We ran PBEsol on the band of the Hf-O stretch of OH bonded to Hf (one mode per cell) at the reacting site before the step Hf-O-H* + SiH3(NiPr2) → Hf-O-SiH3* + HNiPr2 (earlier: HfCl4 binds at O-H and loses Cl as HCl, then H2O replaces the grafted group's Cl with OH, releasing HCl (three times)) on α-cristobalite SiO$_2$(101) surface with 4.9 single silanol groups per nm² (1.6 nm² cell) and found that its bond length averaged over the stretching bonds is 1.914 angstrom.

We ran r2SCAN+rVV10 on the band of the Si-H stretch of SiH2 bonded to C and Ge (2 modes per cell) at the reacting site after the step SiH3CH3(g) → SiH2CH3* + H* (at the two atoms of one dimer (bare Ge and bare Ge)) on otherwise H-passivated Si(001)-(2×1) surface (2.4 nm² cell) (remark: the product may have lower forms) and found that its bond length averaged over the stretching bonds is 1.488 angstrom and its k$_∥$ (Cartesian, interatomic, along the bond) is 16.3 eV/Å².

When the band of the Si-O stretch of O bonded to three Al and Si (mixed with the skeletal bend at Al bonded to six O; symmetric Al-O stretch of O bonded to three Al and Si; one mode per cell) at the reacting site after the step SiMe3(NMe2) → SiMe3* + NMe2* on bare (0001) surface of α-Al$_2$O$_3$ (1.4 nm² cell) is calculated with PBEsol (remark: the product may have lower forms), the bond length averaged over the stretching bonds is 1.792 angstrom.

We ran rev-vdW-DF2 on the band of the Si-N stretch of NH2 bonded to Hf and Si (mixed with the motion of the slab's own bonds; 4 modes per cell) at the reacting site after the step N-HfCl3* + NH3 → N-HfCl2(NH2)* + HCl (earlier: HfCl4 binds at N-H and loses Cl as HCl) on β-Si3N4(0001) with 6.0 NH2 and 6.0 NH per nm² (1.5 nm² cell) (remark: the product may have lower forms) and found that its bond length averaged over the stretching bonds is 1.769 angstrom.

We ran PBEsol on the band of the O-H stretch of OH bonded to Hf (one mode per cell) at the reacting site before the step OH* + EtSH → SEt* + H2O on hydroxylated m-HfO$_2$(-111) with 2.3 terminal and 2.3 bridging OH groups per nm² (1.3 nm² cell) and found that its bond length averaged over the stretching bonds is 0.972 angstrom.